Task: estimate the r2SCAN+rVV10 result for C15H12CdN4O4 (P-1, No. 2).
Answer: field gradient Vzz (Cd) 7.71 ×10²¹ V/m² and field gradient's asymmetry (Cd) 0.82

Q: What does r2SCAN meta-GGA give for MgZn3Ga (P21/m)?
A: The field gradient Vzz (Mg) is 1.57 ×10²¹ V/m², the field gradient's asymmetry (Mg) is 0.11, the quadrupole coupling size (Mg) is 7.54 MHz, the highest NQR line (Mg) is 2.26 MHz, the field gradient Vzz (Ga) is 4.45 ×10²¹ V/m² and the field gradient's asymmetry (Ga) is 0.96.